Computed values

DD-PBE0 on HSE06 geometries predicts that a pair made of a tungsten substitutional on hafnium and a lutetium substitutional on hafnium (W_Hf–Lu_Hf) in monoclinic HfO2 in P21/c, monoclinic (charge -1, spin 1, about C1 symmetry, nucleus: W with 7 O at 1.99 to 2.19 Å, part of the defect and with the most spin) (remark: transition-metal guests' couplings missed their lab check; the orbital term is left out, and may be large; the isotropic part lacks core polarization) has an anisotropic ¹⁸³W hyperfine coupling constant b (A∥ = a + 2b) of 10.1 MHz.
r2SCAN on HSE06 geometries predicts that a tungsten substitutional on hafnium (W_Hf) in ordered Hf0.5Zr0.5O2 in Pc, monoclinic (polar orthorhombic phase, Hf and Zr in alternate (001) planes, charge 0, spin 1, about C1 symmetry, nucleus: W with 7 O at 2.03 to 2.26 Å, part of the defect and with the most spin) (remark: transition-metal guests' couplings missed their lab check; the orbital term is left out, and may be large; the isotropic part lacks core polarization; in a test radical the isotropic part was over 25% off the all-electron value) has an anisotropic ¹⁸³W hyperfine coupling constant b (A∥ = a + 2b) of 7.75 MHz.